Calculated properties

Ba<sub>3</sub>Zr<sub>2</sub>O<sub>6</sub> (space group #139) | M11-L (remark: doubtful: the average over energy may be far from the value at the Fermi level itself, and can even change the other way) | density of states within about 0.4 eV of the Fermi energy: 0.162 states/eV per atom
W3Mo4 (space group I4/mmm) | SCAN | density of states within about 0.4 eV of the Fermi energy: 0.519 states/eV per atom
La<sub>2</sub>Pd<sub>4</sub>Zn<sub>3</sub>In (space group #115), neutral La vacancy defect (VLa), calculated in a cell of 30 atoms | TM | density of states within about 0.4 eV of the Fermi energy: 0.567 states/eV per atom
Sc4AsSe3 (space group I4/mmm) | DFT (PBEsol) | density of states within about 0.4 eV of the Fermi energy: 0.498 states/eV per atom
Nb2SSe3 (space group P-6m2), Ta substituting for Nb (site 1 of 3), 1 in 12 | DFT-LDA | density of states within about 0.4 eV of the Fermi energy: 0.742 states/eV per atom
MgLa2CBi (space group P4/mmm) | SCAN+rVV10 (remark: doubtful) | density of states within about 0.4 eV of the Fermi energy: 0.454 states/eV per atom
VB (vanadium monoboride) (space group #141) | HSE06 hybrid DFT | density of states within about 0.4 eV of the Fermi energy: 0.250 states/eV per atom
ScZnGe (space group #194), As replacing Ge (AsGe), 1 out of 12 | SOGGA | density of states within about 0.4 eV of the Fermi energy: 0.279 states/eV per atom
CaPd3Au2 (space group P6/mmm), Pt substituting for Pd, 16.7% Pt | mBEEF | density of states within about 0.4 eV of the Fermi energy: 0.540 states/eV per atom
CrTiHfN<sub>3</sub> (space group #8) | r2SCAN meta-GGA | density of states within about 0.4 eV of the Fermi energy: 0.383 states/eV per atom | spin polarization near the Fermi level: 5.74 % | highest spin magnetic moment among all atomic sites: 2.433 μ_B
Co<sub>2</sub>C (dicobalt carbide) (space group #58) | r²SCAN+SOC | density of states within about 0.4 eV of the Fermi energy: 0.990 states/eV per atom
Li2IrCl6 (space group R-3), S substituting for Cl, 4.17% S | DFT-LDA | density of states within about 0.4 eV of the Fermi energy: 0.623 states/eV per atom | spin polarization near the Fermi level: -3.03 % | total spin magnetic moment of the cell: 0.545 μ_B | highest spin magnetic moment among all atomic sites: 0.191 μ_B